DFT results

tetragonal Zn$_{2}$CdBeTe$_{4}$ [P-4m2, no. 115] was studied in mTASK, where its CBM effective mass equals 0.18 m_e.
trigonal Ga$_{2}$BP$_{3}$ [P3m1, no. 156] was studied in r2SCAN meta-GGA (remark: doubtful), where its CBM effective mass equals 0.38 m_e.
trigonal Cd$_{4}$Mg$_{2}$SeTe$_{5}$ [P3m1, no. 156] was studied in GGA-PBEsol, where its CBM effective mass equals 0.09 m_e.
trigonal Cu$_{3}$KSe$_{2}$ [P-3m1, no. 164] was studied in DFT-LDA (remark: doubtful: it relaxed to a cell whose proportions differ from the given one's by over 8%), where its CBM effective mass equals 0.41 m_e.
orthorhombic Al$_{6}$Mn$_{3}$V$_{2}$Nb [Imm2, no. 44] was studied in GGA-PBEsol (remark: doubtful: the gap is so narrow that the bands may be inverted), where its CBM effective mass equals 0.69 m_e.
rhombohedral FeAlB$_{2}$O$_{6}$ [R-3, no. 148] was studied in HISS (remark: not the ground state; doubtful), where its CBM effective mass equals 5.92 m_e.
CaWS4 [I41/a] was studied in GGA-PBEsol, where its CBM effective mass equals 0.87 m_e.
Within HSE06 hybrid DFT, hexagonal cesium arsenate (Cs$_{3}$AsO$_{4}$) [P6$_{3}$, no. 173] is found to have a CBM effective mass of 0.69 m_e.
AgHgPTe4 [Pc] was studied in r2SCAN meta-GGA, where its CBM effective mass equals 0.11 m_e.
Rb2NaInBr4 [P2/m] was studied in r2SCAN meta-GGA, where its CBM effective mass equals 0.62 m_e.
Mg2ZnSSeTe [C2] was studied in r2SCAN meta-GGA, where its CBM effective mass equals 0.22 m_e.
tetragonal NaBSiS$_{4}$ [I-4, no. 82] was studied in r2SCAN meta-GGA (remark: doubtful), where its CBM effective mass equals 0.70 m_e.